With PBEsol, we obtain for the band of the O-H stretch of hydrogen-bonded OH bonded to Si (the lower in wavenumber of 2 such; one mode per cell) at the reacting site after the step O-HfCl3* + glycol → O-HfCl2(OCH2CH2OH)* + HCl (earlier: HfCl4 binds at O-H and loses Cl as HCl) on (101)-oriented alpha-cristobalite SiO<sub>2</sub> with 4.9 Q3 Si-OH surface sites per nm² (slab model with a cell area of 1.6 nm²) (remark: another conformer than in r2SCAN+rVV10; the product may have lower forms) a mean length of the bonds involved in the stretch of 1.010 Å.